DFT results

When Ta on Hf's site next to interstitial H in monoclinic HfO2 (space group P21/c) (charge 0) is calculated with DFT (r2SCAN) (remark: such values missed their lab check, which had only other elements), the ΔEB(Hf 4f) w.r.t. perfect bulk (initial-state approx., 1 atom, 2.7 Å from defect center) is 0.15 eV, the ΔEB(Hf 4f) w.r.t. perfect bulk (initial-state approx., 1 atom, 3.1 Å from defect center) is 0.00 eV, the ΔEB(Hf 4f) w.r.t. perfect bulk (initial-state approx., 1 atom, 3.5 Å from defect center) is 0.04 eV, the ΔEB(Hf 4f) w.r.t. perfect bulk (initial-state approx., 1 atom, 3.6 Å from defect center) is 0.12 eV, the hafnium 4f initial-state core-level shift (CLS) in binding energy with respect to the pristine crystal, for the one atom with the lower value among 2 inequivalent types 3.7 Å from the center of the defect is -0.14 eV and the initial-state ΔEB(Hf 4f) w.r.t. perfect crystal (one atom at r = 3.7 Å from defect center, higher-valued of 2 site types at this r) is 0.00 eV.